First-principles data

At the r²SCAN level, NaHf2Cl6 (sodium hafnium chloride) (P-31m, trigonal) shows a formation energy of -1.75 eV/atom.
According to GGA-PBEsol, IrPt2PdSi4 (Pm) has a formation energy of -0.75 eV/atom.
At the MACE-MPA-0 (machine-learned potential) level, CsRhSe2 (R-3m) shows a formation energy of -0.65 eV/atom.
At the GGA-PBEsol level, Fe3PtSi4 (R3) shows a formation energy of -0.59 eV/atom.
According to GGA-PBEsol, Ru2Ge (P63/mmc) has a formation energy of 0.08 eV/atom.
According to r²SCAN+rVV10, PdPtNi2Ge2 (palladium platinum nickel germanide) (P4mm, tetragonal) (remark: doubtful: it includes the strain energy of another functional's geometry) has a formation energy of -0.43 eV/atom.
According to optB88-vdW, Mo3 Nb1 Se3 Te5 (P3m1, trigonal) (remark: doubtful: it includes the strain energy of another functional's geometry) has a formation energy of -0.37 eV/atom.
According to r²SCAN, CaTiIrAl intermetallic (P-42m, tetragonal) has a formation energy of -0.42 eV/atom.
At the r²SCAN level, CoBi2O6 (P-31m) shows a formation energy of -0.89 eV/atom.
At the GGA-PBEsol level, Cd3 Se5 Sn3 Te1 (P4mm, tetragonal) shows a formation energy of -0.41 eV/atom.
According to GGA-PBEsol, Nb6Pd7 (R-3m) has a formation energy of -0.19 eV/atom.
At the AM05 level, CoSn8 intermetallic (P-62m, hexagonal) shows a formation energy of -0.04 eV/atom.
According to MACE-MPA-0 (machine-learned potential), Pb3 S2 Sn3 Te4 (Pm, monoclinic) has a formation energy of -0.39 eV/atom.
At the r²SCAN level, C6 Nb1 Si4 W1 (P3m1, trigonal) shows a formation energy of 0.00 eV/atom.
According to SG4, MgHfBi intermetallic (P4/nmm, tetragonal) has a formation energy of -0.29 eV/atom.
According to LDA, ZrAuF6 (zirconium gold fluoride) (Fm-3m, cubic) (remark: doubtful: it includes the strain energy of another functional's geometry) has a formation energy of -2.67 eV/atom.
At the GGA-PBEsol level, AgHg2InSe4 (silver mercury indium selenide) (P1, triclinic) shows a formation energy of -0.28 eV/atom.
According to MS0, Ti2As (Pnma) has a formation energy of -0.92 eV/atom.
According to rVV10, C14N2H6TeSe (P1, triclinic) (remark: doubtful: the cell isn't fully relaxed) has a formation energy of 0.06 eV/atom.
According to TM, ordered Ge0.4Si0.6 (Imma, orthorhombic) (remark: doubtful: it includes the strain energy of another functional's geometry) has a formation energy of 0.02 eV/atom.
According to rev-vdW-DF2, Cd2 Ge1 Se4 (Aem2, orthorhombic) (remark: doubtful: it includes the strain energy of another functional's geometry) has a formation energy of -0.37 eV/atom.
According to LAK, barium titanium trisulfide (P3m1, trigonal) has a formation energy of -1.54 eV/atom.
According to r²SCAN, Ir2Cu4Al intermetallic (C2/m, monoclinic) (remark: doubtful: it includes the strain energy of another functional's geometry) has a formation energy of -0.19 eV/atom.
According to LDA, ordered In0.6Ga0.4As0.2Sb0.8 (R3m, rhombohedral) (remark: doubtful: it includes the strain energy of another functional's geometry) has a formation energy of -0.10 eV/atom.